{"compound": "trigonal AlPGeS", "space_group": "No. 156", "system": "at the lattice parameters of AlPSiS", "method": "vdW-DF3-opt1", "wavenumber of the lowest-lying optical phonon at the Brillouin zone centre (negative if imaginary) [cm-1]": 77.32}
{"compound": "BeMg2Zn2Te5", "space_group": "R3m", "method": "HSE", "conduction-band effective mass [m₀]": 0.16}
{"compound": "LuZrRu2", "space_group": "Fm-3m", "method": "GGA-PBEsol", "incompressibility [GPa]": 173}
{"compound": "hexagonal NaBeAs", "space_group": "No. 187", "method": "GGA-PBEsol", "calculated energy gap [eV]": 0.49}